Calculated properties

Q: What does r²SCAN give for molybdenum-tantalum-silicon glass (50 at.% Mo, 18 at.% Ta and 32 at.% Si) (remark: a learned potential made the glass)?
A: The harmonic heat capacity (500 K) is 0.268 J/(g K) and the harmonic heat capacity (600 K) is 0.271 J/(g K).

Task: estimate the r²SCAN+rVV10 result for amorphous Hf59La41 oxide (remark: a learned potential made the glass).
Answer: harmonic heat capacity (100 K) 0.135 J/(g K), harmonic heat capacity (150 K) 0.194 J/(g K), harmonic heat capacity (200 K) 0.237 J/(g K), harmonic heat capacity (250 K) 0.269 J/(g K), harmonic heat capacity (300 K) 0.291 J/(g K) and harmonic heat capacity (400 K) 0.318 J/(g K)

Q: What does r²SCAN+rVV10 give for amorphous La/Ta-doped HfO2 (5 cation % La and 5 cation % Ta) (remark: a learned potential made the glass)?
A: The harmonic heat capacity (500 K) is 0.321 J/(g K) and the harmonic heat capacity (600 K) is 0.331 J/(g K).

Task: estimate the r²SCAN+rVV10 result for amorphous In83Si10W7 oxide (remark: a learned potential made the glass).
Answer: harmonic heat capacity (100 K) 0.167 J/(g K), harmonic heat capacity (150 K) 0.240 J/(g K), harmonic heat capacity (200 K) 0.296 J/(g K), harmonic heat capacity (250 K) 0.338 J/(g K), harmonic heat capacity (300 K) 0.368 J/(g K) and harmonic heat capacity (400 K) 0.408 J/(g K)

Task: estimate the r²SCAN+rVV10 result for amorphous Si53Na26Zr12Ti9 oxide (remark: a learned potential made the glass).
Answer: harmonic heat capacity (500 K) 0.875 J/(g K) and harmonic heat capacity (600 K) 0.920 J/(g K)

Task: estimate the r²SCAN+rVV10 result for amorphous Si35.2O53.8N11 (remark: a learned potential made the glass; the cells have voids).
Answer: harmonic heat capacity (100 K) 0.236 J/(g K), harmonic heat capacity (150 K) 0.387 J/(g K), harmonic heat capacity (200 K) 0.517 J/(g K), harmonic heat capacity (250 K) 0.629 J/(g K), harmonic heat capacity (300 K) 0.723 J/(g K) and harmonic heat capacity (400 K) 0.868 J/(g K)

Q: What does r²SCAN+rVV10 give for amorphous Hf-Al-La-Zr-O (cation ratio Hf:Al:La:Zr = 42:22:19:17) (remark: a learned potential made the glass)?
A: The harmonic heat capacity (100 K) is 0.141 J/(g K), the harmonic heat capacity (150 K) is 0.213 J/(g K), the harmonic heat capacity (200 K) is 0.271 J/(g K), the harmonic heat capacity (250 K) is 0.314 J/(g K), the harmonic heat capacity (300 K) is 0.345 J/(g K) and the harmonic heat capacity (400 K) is 0.386 J/(g K).

Q: What does r²SCAN+rVV10 give for amorphous (Si0.92Zr0.08)O2 (remark: a learned potential made the glass)?
A: The harmonic heat capacity (100 K) is 0.252 J/(g K), the harmonic heat capacity (150 K) is 0.391 J/(g K), the harmonic heat capacity (200 K) is 0.509 J/(g K), the harmonic heat capacity (250 K) is 0.607 J/(g K), the harmonic heat capacity (300 K) is 0.690 J/(g K) and the harmonic heat capacity (400 K) is 0.818 J/(g K).